Computed values

ωB97M-V/SMD//B3LYP-D4 with 12 explicit outer waters and a learned potential's vibrations gives the aqueous conversion of [Ag(C2H4NO2)2]⁻ (linear, singlet, ligand bound by 2 amine N) to [Ag(C2H4NO2)2]⁻ (T-shaped, singlet, ligand bound by 2 amine N and 1 carboxyl O) (ligand, in any protonation state: glycinate) (remark: not checked against measurements; unsure by about 10 kJ/mol) a ΔG° at 25 °C of 13.0 kJ mol⁻¹.
HSE06 on r2SCAN geometries gives an O atom (bonded to 2 Ga and 1 Zn; 2.86 Å from the defect) at interstitial H (charge -1; as H on metal; nearest metals Ga at 1.6 Å, Zn at 1.8 Å, Ga at 2.8 Å, Ga at 2.9 Å and In at 3.1 Å) in amorphous multicomponent oxide with In, Ga and Zn cations in a mole ratio of 1:4:1 (remark: such values missed their lab check; a learned potential made the glass; usually not the lowest form at this charge; includes a lasting rearrangement of the glass) a ¹⁷O quadrupolar coupling constant C_Q of 4.50 MHz.
HSE06 ΔSCF on r2SCAN+rVV10 geometries gives a surface Cl atom (bonded to Hf of the adsorbate; level with the adsorbate-free surface's top heavy atom) beside reacted Hf(NMe2)4 (turned into C8H24ClHfN4 (with Cl from the slab, on Si)) on dimerized (100) surface of Si0.5Ge0.5 with (2×1) periodicity and one chlorine atom adsorbed on each dimer atom (coverage 0.82 per nm²) (remark: its lab check passed, but had no case like this; one random arrangement of the alloy; other products may be lower) a binding energy Eb of the chlorine 2p3/2 level with respect to the vacuum level of the surface without adsorbates (calibrated to one measured line) of 203.47 eV.
r2SCAN predicts that a Zn atom (neighbours O at 1.91, 1.94, 2.05 and 2.32 Å; nearest metal Ga at 3.00 Å; 2.55 Å from the defect) at an O vacancy (charge +2; the missing O was bonded to 1 In, 1 Ga and 1 Zn; nearest metals Zn at 2.5 Å, In at 2.8 Å, Ga at 2.9 Å, Ga at 3.2 Å and Zn at 3.3 Å) in amorphous multicomponent oxide with In, Ga and Zn cations in a mole ratio of 1:2:1 (remark: not checked against measurements; a learned potential made the glass; without the cell's charged background, about 0.2 eV higher per unit of positive charge; with the core hole its sign may differ) has a Zn 1s binding energy shift in the initial-state approximation, relative to the Zn mean in the pristine film of 0.71 eV and an initial-state ΔBE(Zn 1s) vs. the same atom without the defect of 0.62 eV.